TaNbC$_2$ (space group P4/mmm) by PBE -> energy of mixing from TaC and NbC in the Fm-3m structure -3.503 meV/atom